First-principles data

| Formula | Space group | Method | Remark | Result |
|---|---|---|---|---|
| CaO2 | C2/c | r2SCAN+rVV10 | - | shear elastic modulus 56 GPa; Young modulus 144 GPa |
| AuCa$_{2}$Cu$_{9}$ | Pmmm | r2SCAN | - | electron-phonon resistivity at 300 K 6.8 μΩ·cm |
| Na3Cu3SeS2 | Cmcm | r2SCAN+rVV10 with independent particles and HSE06's gap, where absorption reaches 1 per μm | by direct transitions alone, 0.28 eV above the indirect gap | absorption onset (α = 1 μm⁻¹) 2.02 eV |
| Hf$_{5}$Mo$_{4}$Re$_{2}$Ta | Amm2 | r2SCAN | - | B$_{0}$ 199 GPa |